Computed values

| compound | space group | case | functional | remark | result |
|---|---|---|---|---|---|
| rutile TiO2 | P42/mnm | Hg on Ti's site, net spin 0 μB at charge 0 and 1 μB at charge -1, in a metastable form at charge 0 | HISS | one charge is never the lowest (negative U); depends on the cell's size; such barriers missed their lab check, and real ones can be far lower | classical barrier for electron capture at charge state 0 (configuration-coordinate diagram) 0.60 eV; E_b (Marcus), electron capture, q = 0 0.73 eV |
| hexagonal lanthanum oxide | P-3m1 | Ge dopant on a La site, spin state with total moment 1 μB for defect charge 0 and 0 μB for defect charge -1, metastable form of the defect at charge -1 | DD-r2SCAN | one charge is never the lowest (negative U); one vibration describes it poorly; such barriers missed their lab check, and real ones can be far lower | classical barrier for electron capture at charge state 0 (configuration-coordinate diagram) 0.18 eV; E_b (Marcus), electron capture, q = 0 0.08 eV |
| bixbyite In2O3 | Ia-3 | C on O's site next to interstitial H, net spin 0 μB at charge +3 and 1 μB at charge +2, in a metastable form at charge +3 | HSE | it has rearranged away from the named sites; one charge is never the lowest (negative U); the host also self-traps holes; such barriers missed their lab check, and real ones can be far lower | classical activation energy for hole capture at charge +2, from the CC diagram 0.01 eV |
| beta-Ga2O3 | C2/m | interstitial O, net spin 1 μB at charge +1 and 0 μB at charge 0 | HSE | such barriers missed their lab check, and real ones can be far lower | classical barrier for electron capture at charge state +1 (configuration-coordinate diagram) 0.15 eV; E_b (Marcus), electron capture, q = +1 0.20 eV |